Simulation summary

* ScBe2C2 (I4/mmm): r²SCAN formation energy -0.19 eV/atom
* IrLu2Te (R-3m): the learned potential PET-MAD, at its own relaxed structure and not DFT's volume in a learned potential, at its own relaxed structure 24.85 Å³ per atom, formation energy in a learned potential, at its own relaxed structures -1.088 eV per atom, energy above rivals in a learned potential, at its own relaxed structures 122 meV per atom
* monoclinic As2Se3 (P21/c): r2SCAN+rVV10 static dielectric constant 11.5; vs measured: As2Se3 (amorphous): static permittivity = 10.2
* AgAlCl4 (I-4): r2SCAN+rVV10 net magnetic moment 0.00 μB/atom